| formula | space group | case | method | work function [eV] | expt. |
|---|---|---|---|---|---|
| CsCl-type LaTl | Pm-3m | (221) surface | r2SCAN+rVV10 | 3.25 | - |
| orthorhombic NbYN2(011) surface | Pnma | - | r2SCAN meta-GGA | 2.42 | - |
| Ti2Be3Zn | P63/mmc | (10-10) surface | r2SCAN meta-GGA | 3.79 | - |
| orthorhombic OsYB4(120) surface | Pbam | - | r2SCAN+rVV10 | 3.63 | - |
| ZrPdGa2 | Cmcm | (130) surface | r2SCAN meta-GGA | 4.09 | - |
| cubic MgB12(110) surface | Fm-3m | - | r2SCAN+rVV10 | 4.72 | - |
| A15 IrV3(211) surface | Pm-3n | - | r2SCAN+rVV10 | 4.39 | - |
| Ni3Mg2Si Laves phase(10-11) surface | - | spin-restricted | r2SCAN+rVV10 | 3.50 | - |
| tetragonal ScSi2(112) surface | I41/amd | - | r2SCAN meta-GGA | 4.16 | - |
| trigonal AgPd2Ba6(0001) surface | P-31m | - | r2SCAN meta-GGA | 2.71 | - |
| hexagonal close-packed Mg(10-10) surface | - | - | r2SCAN+rVV10 | 3.73 | Mg (hcp, P63/mmc): work function = 3.66 eV |
| hexagonal Ni8MgLaB2(11-22) surface | P6/mmm | spin-restricted | r2SCAN meta-GGA | 4.10 | - |
| Sc5O7 | C2/m | (31-1) surface | r2SCAN+rVV10 | 1.92 | - |
| monoclinic Y4Te5S(100) surface | C2/m | - | r2SCAN+rVV10 | 4.95 | - |
| Ho6TlGa2 | Immm | (101) surface | r2SCAN meta-GGA | 3.80 | - |
| orthorhombic Sn3InNb12(212) surface | Pmmm | - | r2SCAN meta-GGA | 3.99 | - |
| Zr4PdSi | P4/mcc | (111) surface | r2SCAN meta-GGA | 3.73 | - |
| orthorhombic AlAgMg2(311) surface | Cmcm | - | r2SCAN meta-GGA | 3.96 | - |
| MgZr2Ga2 | P4/mbm | (111) surface | r2SCAN meta-GGA | 4.10 | - |
| γ′-AlNi3(221) surface | - | - | r2SCAN meta-GGA | 4.54 | - |
| hexagonal Al3Ir(10-11) surface | P63/mmc | - | r2SCAN meta-GGA | 4.25 | - |
| tetragonal Ti8Sb(301) surface | I4/mmm | - | r2SCAN meta-GGA | 4.38 | - |
| hexagonal Fe6MgGe6(10-11) surface | P6/mmm | - | r2SCAN meta-GGA | 4.19 | - |
| monoclinic BiAg3Te4(40-1) surface | C2/m | - | r2SCAN+rVV10 | 4.21 | - |